Computed values

PBE0-D3(BJ) gives the gas-phase reaction CH3CHCH2 → CH2CHCH2 + H a reaction enthalpy at 298 K of 348.0 kJ/mol and a reaction entropy at 298 K and 1 bar of 108 J/(mol K).
PBE0-D3(BJ)//ωB97X-D3(BJ) predicts that the gas-phase ligand exchange NbH3Cp2 + Al(CH3)3 → NbH2(CH3)Cp2 + AlH(CH3)2 (remark: not checked against measurements) has a reaction enthalpy at 298 K of 77.3 kJ/mol.